First-principles data

According to PBEsol + non-self-consistent spin-orbit coupling on rescaled r2SCAN geometries, an unsupported 1.25-nm-thick nanosheet with (110) faces, made of osmium monosilicide (space group Pm-3m, no. 221) (6-layer slab at 300 K, current in the [1-10] direction) (remark: not checked against measurements) has a ballistic electrical conductance per unit width with a rigid -0.2 eV shift of the Fermi level of 8.74 G₀/nm, a ballistic electrical conductance per unit width with a rigid -0.1 eV shift of the Fermi level of 7.68 G₀/nm, a ballistic electrical conductance per unit width with a rigid +0.1 eV shift of the Fermi level of 6.17 G₀/nm and a ballistic electrical conductance per unit width with a rigid +0.2 eV shift of the Fermi level of 4.71 G₀/nm.

According to PBEsol + non-self-consistent spin-orbit coupling on rescaled r2SCAN geometries, an unsupported 5.08-nm-thick nanosheet with (110) faces, made of Al1 Ir1 (space group Pm-3m, no. 221) (24-layer slab at 300 K, current in the [1-10] direction) (remark: not checked against measurements) has a width-normalised Sharvin conductance GSh/W of 16.6 G₀/nm, a specific ballistic conductance Gb/A of 0.253 ×10¹⁵ S/m², a ballistic conductance per unit area relative to bulk of 0.825 and a conductivity normalised by its bulk value at the same constant τ of 0.655.

At the r²SCAN level, an unsupported 3.1-nm-thick nanosheet with (111) faces, made of copper (space group Fm-3m, no. 225) (thickness: 15 atomic layers, top-side adsorbate: ordered O at 9 atoms/nm², temperature: 300 K, transport direction: [1-21]) (remark: not checked against measurements; magnetic here, unlike the bulk, perhaps spuriously; functionals differ widely on its moments) shows a width-normalised Sharvin conductance GSh/W of 37.3 G₀/nm, a specific ballistic conductance Gb/A of 0.934 ×10¹⁵ S/m², a ballistic conductance per unit area relative to bulk of 0.828, a conductivity normalised by its bulk value at the same constant τ of 0.661, a majority-spin fraction of the ballistic conductance of 51 % and a ballistic conductance ratio G/G_clean (same crystallographic direction) of 0.860.

According to r²SCAN, an unsupported 1.1-nm-thick nanosheet with (100) faces, made of copper dialuminide (space group I4/mcm, no. 140) (11 atomic layers, Al termination on both faces, as-cut d12 = 1.09 Å to the subsurface Al layer, ordered N overlayer on the top face, coverage 3.5 atoms nm⁻², T = 300 K, I ∥ [001]) (remark: not checked against measurements; partly reconstructed from the ideal cut) has a width-normalised Sharvin conductance GSh/W of 8.53 G₀/nm, a specific ballistic conductance Gb/A of 0.601 ×10¹⁵ S/m², a ballistic conductance per unit area relative to bulk of 0.539, a conductivity normalised by its bulk value at the same constant τ of 0.280 and a ballistic conductance ratio G/G_clean (same crystallographic direction) of 0.641.